Computed values

Compound	System	Theory	Remark	Rice-Wang change in cleavage work per impurity atom (negative when embrittling), impurity left on the NiSi side of the cleaved interface [eV]	W_sep(segregated) − W_sep(clean) per unit area, solute on the NiSi fracture surface [J m-2]
interstitial C at the coincidence interface of Pnma NiSi(010) with two sheets of graphene	a single solute atom per 1.13 nm², 4:21 in-plane cell ratio, misoriented by 12.6°, graphene strained 2.4%/1%	r2SCAN+rVV10	the same calculation in r2SCAN missed its lab check; an idealized interface, with no sites tried inside the graphene	-0.02	0.00